When the Zr$_{2}$Co$_{2}$Al(100) surface [P4/mbm, #127] (13.7 Å thin film) is calculated with r2SCAN meta-GGA, the mean distance to the nearest neighbour is 2.547 Å, the distance between the film's outermost nuclei is 12.66 Å and the shortest distance between two atoms is 2.467 Å.

When the CsPb$_{2}$F$_{5}$(100) surface [I4/mmm, #139] (7.1 Å thin film) is calculated with HSE06 hybrid DFT (remark: doubtful: the cell's symmetry or starting geometry may have kept it from a lower structure), the mean distance to the nearest neighbour is 2.416 Å, the distance between the film's outermost nuclei is 4.800 Å and the shortest distance between two atoms is 2.272 Å.

We ran HSE06 hybrid DFT on the (11-20) surface of MgLaCuP2 [P3m1] (6.2 Å film) and found that its mean distance to the nearest neighbour is 2.521 Å, its distance between the film's outermost nuclei is 4.270 Å and its shortest distance between two atoms is 2.389 Å.

When a (10-10) thin film of Sr$_{2}$CaAg$_{6}$ (~7 Å thick ({11-20} of the parent hexagonal lattice), outermost Ag replaced by Au) is calculated with DFT (PBEsol), the mean distance to the nearest neighbour is 2.855 Å, the height between the outermost atoms is 4.530 Å and the distance from a replaced site to the nearest atom of the rest of the film is 2.662 Å.